Computed values

Formula; Space group; System; Functional; Remark; Result
near-interface Si dangling bond with two Si and one Ge back-bonds in the HfO2/SiO2/Si-strained Si0.75Ge0.25(001) stack; -; 0.5 Å into Si0.75Ge0.25 from interface 1 (top (001) face of Si0.75Ge0.25, in contact with SiO2); HSE06; "one site in one model; shallow levels aren't counted"; "stable charge with the Fermi level at the VBM of Si0.75Ge0.25 0.00 e; stable charge with the Fermi level at the CBM of Si0.75Ge0.25 -1 e"
HfCl4 on clean GaP(110); -; coverage 0.80 × 10¹⁴ cm⁻², molecular state; r²SCAN+rVV10; -; "net Bader charge on the adsorbate -0.09 e; vacuum level shift on adsorption 0.47 eV"
antipolar orthorhombic (Pbca) HfO2 with Y on 12.5% of the cation sites and compensating vacancies on 3.12% of the O sites, with the dopants filling adjacent cation planes in turn, normal to the polar phase's a axis; -; fully relaxed Hf28Y4O62 supercell; LDA; -; "shortest edge of the pseudocubic cell 5.009 Å; middle edge of the pseudocubic cell 5.045 Å; longest edge of the pseudocubic cell 5.186 Å"
tantalum metal; Im-3m; (112)[-1-11] shear loading, all other σ_ij = 0; r2SCAN; -; "lowest phonon frequency (over a small supercell's wavevectors without the translations, negative if imaginary, at 10.5% shear strain) 1.31 THz; lowest phonon frequency (over a small supercell's wavevectors without the translations, negative if imaginary, at 14% shear strain) 0.82 THz"
CH3NHC on Mo(110); -; -; rev-vdW-DF2; -; "shortest bond from adsorbate C to surface Mo 2.04 Å; shortest bond from adsorbate N to surface Mo 2.31 Å; longest C-N bond length within the adsorbate 1.47 Å; N-H bond length within the adsorbate 1.02 Å; C-H bond length within the adsorbate 1.10 Å"
decomposition of surface-bound Ir(CH2CHCH) to Ir* and CH2CHCH* on Al/Ir-terminated IrAl (110); -; -; rev-vdW-DF2; -; "Ir-C distance in the transition state (breaking bond) 3.00 Å; magnitude of the transition state's imaginary frequency (rigid slab) 105 cm-1; net Bader charge on the adsorbate in the transition state -1.58 e; zero-point correction to the forward barrier -0.06 eV"
reaction Rh(acac)(CO)2* → Rh(CH3C(O)CHC(CH2)O)(CO)2* + H* on Rh(111) precovered with 23.5 B per nm²; -; 1.57 nm² cell, acac: acetylacetonate; harmonic transition-state theory on r²SCAN+rVV10//rev-vdW-DF2; "the same calculation in rev-vdW-DF2 missed its lab check on clean surfaces' barriers; the surface itself rearranges; the layer has a lower arrangement that the search missed; the barrier may be too high, as the path starts above the reactants' lowest state; the search may have missed a lower arrangement of the layer; the slab's lower magnetic state isn't used; may be too fast, as any rise to the separated fragments isn't counted"; "log10 of the forward rate constant in s⁻¹ (200 °C) -12.6; log10 of the forward rate constant in s⁻¹ (300 °C) -8.4; log10 of the forward rate constant in s⁻¹ (400 °C) -5.4"
amorphous indium-gallium oxide (3:1 In:Ga); -; "O atom (neighbours Ga at 1.86 Å (which has 4 O), In at 2.09 Å (6 O), In at 2.15 Å (6 O); 3.41 Å from the defect) at an O vacancy (charge +2; the missing O was bonded to 3 In and 1 Ga; nearest metals In at 2.4 Å, In at 2.4 Å, In at 2.7 Å, Ga at 3.0 Å and Ga at 3.5 Å), convolved with a 1 eV broadening function, energies calibrated on the observed peak of ZnO"; r²SCAN with a full core hole; "not checked against measurements; a learned potential made the glass; includes a lasting rearrangement of the glass"; "peak cross-section of the O K-edge absorption (1st of 2 peaks) 1.01 Mb; peak cross-section of the O K-edge absorption (2nd of 2 peaks) 0.88 Mb"
a Si dangling bond (backed by two Si and one O) near the interface of HfO2/nitrided SiO2 on Si(001); -; 0.4 Å into the Si from interface 1, the upper (001) face of Si against SiO2, total charge 0, reaction: Si• + H2 → Si-H + H; LC-ωPBE; "one path at one site in one model; the released atom ends up bonded, not free; the same calculation in HSE06 missed its lab check"; "energy of the initial state relative to the neutral dangling bond alone and H2 in the gas 0.10 eV; energy of the transition state relative to the neutral dangling bond alone and H2 in the gas 0.92 eV; reaction energy from separated reactants to separated products 0.78 eV"
low-density a-InGaZnO4 (ρ = 5.24 g/cm³); -; "O atom (bonded to 2 Ga and 1 Zn; 2.44 Å from the defect) at an O vacancy holding one H (charge -1; as H on metal; the missing O was bonded to 2 In and 2 Zn; nearest metals In at 1.7 Å, Zn at 1.8 Å, In at 2.1 Å, Zn at 2.3 Å and Ga at 3.4 Å)"; r2SCAN; "not checked against measurements; a learned potential made the glass; it may ionize in a larger cell; metals trap two of the electrons, and in HSE06 such forms are almost never as stable as charge +1; without the cell's charged background, about 0.2 eV higher per unit of positive charge; with the core hole its sign may differ"; "initial-state O 1s binding-energy shift (relative to its element's mean in the defect-free film) -0.05 eV; initial-state O 1s binding-energy shift (relative to the same atom without the defect) -0.08 eV"
single gas-phase pair of neutral S and Pd atoms; -; lowest-energy spin-unrestricted solution found; scalar-relativistic MP2; unlike r2SCAN's; net number of unpaired spins (0.9 Å apart) 0.00
amorphous indium-zinc oxide (5:1 In:Zn); -; 102 O atoms, pristine, quenched model 2; LAK on r²SCAN geometries; "such values missed their lab check; a learned potential made the glass"; "mean size of the quadrupole coupling C_Q of ¹⁷O (over all) 2.77 MHz; mean size of the quadrupole coupling C_Q of ¹⁷O (over the 30 bonded to 3 metals) 4.10 MHz; mean size of the quadrupole coupling C_Q of ¹⁷O (over the 71 bonded to 4 metals) 2.24 MHz"
Σ77 (645)[11-2] symmetric tilt grain boundary in CsCl-type NiAl; -; -; RPBE; "not checked against measurements; a lower structure may exist; the cut leaves faces that lie above the crystal's plain ones; may depend on the cell's size"; work of separation 2.93 J/m²
reactant complex of the gas-phase reaction Mo(MeCp)(CO)2(NO) + C6H5OH → Mo(OC6H5)(CO)2(NO) + MeCpH; -; "singlet; second reactant: a molecular model of a phenolic hydroxyl; surface modeled: an oxidised carbon mask, or a resist; MeCpH: 1-methylcyclopentadiene"; ωB97X-D3(BJ); -; "H-C distance (bond that the reaction forms) 4.36 Å; H-C Mayer bond order (bond that the reaction forms) 0.00"
α-arsenic(III) telluride; C2/m; magnesium-for-arsenic substitution (Mg_As), Wyckoff letter i, multiplicity 4, bonded to 6 Te, mean bond length 2.88 Å; HSE06; -; "distance from the Mg atom to its nearest neighbour, Te (charge -1) 2.85 Å; displacement of the Mg atom from the lattice site (charge -1) 0.06 Å"
product complex of the gas-phase silylation Cu(iPr-amd) + Si2H6 → Cu(SiH3) + SiH3N(C(CH3)(NCH(CH3)2))(CH(CH3)2); -; "singlet; iPr-amd: N,N'-diisopropylacetamidinate"; ωB97X-D3(BJ); -; "Si-N distance (bond that the reaction forms) 1.77 Å; Si-N Mayer bond order (bond that the reaction forms) 0.95"
WOCl4 adsorbed on Si0.5Ge0.5(100)-(2×1), with one H on each dimer atom; -; coverage 0.82 per nm², intact; HSE06-D3//r²SCAN+rVV10; "not checked against measurements; the gap nearly closes, so it's sensitive to the cell and method; one random arrangement of the alloy"; adsorption energy (negative if bound) -0.97 eV
reaction Al(CH3CH(CH2)CH3)2(Me-amd)* → Al(CH3CH(CH2)CH3)(Me-amd)* + CH3CH(CH2)CH3* on Al-terminated θ-CuAl2(001); -; Me-amd: N,N'-dimethylacetamidinate; rev-vdW-DF2; this method puts whole depositions too far uphill; reaction energy (each species adsorbed separately) -0.19 eV
transition state of the gas-phase oxidative addition RhCp + NH3 → RhH(NH2)Cp; -; on the triplet surface; ωB97X-D3(BJ); -; "magnitude of the imaginary frequency 1085 cm-1; total Hirshfeld charge on the first reactant's atoms 0.07 e; net spin population on the first reactant's atoms 1.65"
initially bare bixbyite In2O3(111), after adsorbing 0.6 HBr per nm²; -; reaction HBr(g) → HBr(surface, split or whole), 1.78 nm² cell; rev-vdW-DF2//r²SCAN+rVV10; not checked against measurements; mean reaction energy (from zero up to this coverage) -2.65 eV
Si(100)-(2×1), with one H on each dimer atom; -; "band of the N-C stretch of CH2 bonded to C and N (mixed with the N-C stretch of CH3 bonded to N; skeletal bend at Hf bonded to three N and Si; the higher in wavenumber of 2 such; 3 modes per cell) at the reacting site after the step Si-H* + Hf(NEtMe)4 → Si-Hf(NEtMe)3* + HNEtMe, 1.2 nm² cell"; rev-vdW-DF2; the product may have lower forms; harmonic wavenumber (intensity-weighted mean) 1154 cm-1
Os2LaB2; Fddd; relaxed using the r2SCAN functional, a the shortest axis and c the longest; r²SCAN + Boltzmann transport with a constant relaxation time; "this method missed its lab check on Hall coefficients for a constant mean free path; the mean Hall coefficient's sign depends on the scattering that is assumed; so anisotropic that a polycrystal's value can lie far from the mean"; "ordinary weak-field Hall coefficient at 295 K (negative if electron-like) (field along a) -4.60 ×10⁻¹⁰ m³/C; ordinary weak-field Hall coefficient at 295 K (negative if electron-like) (field along b) -2.88 ×10⁻¹⁰ m³/C; ordinary weak-field Hall coefficient at 295 K (negative if electron-like) (field along c) -0.094 ×10⁻¹⁰ m³/C; ordinary weak-field Hall coefficient at 295 K (negative if electron-like) (averaged over directions) -2.52 ×10⁻¹⁰ m³/C"
hydroxylated monoclinic ZrO2(-111), with 4.5 bridging OH per nm²; -; "C atom (in CH3S; bonded to 3 H and S) of reacted MeSH (split into CH3S (on Zr) and H (on O)), coverage 0.75 per nm²"; r²SCAN on r²SCAN+rVV10 geometries; other products may be lower; "Bader charge of C (ground state) -0.11 e; Bader charge of C (with the core hole, counting its charge) -1.12 e; adsorbate's gain of Bader electrons with the core hole (which overstates the charge transfer) 0.19"
electron-impact dissociative attachment of CClBrI2 gas forming CClBrI and I⁻; -; -; B2GP-PLYP-D3(BJ)//ωB97X-D3(BJ); not checked against measurements; thermochemical threshold energy at 0 K -1.26 eV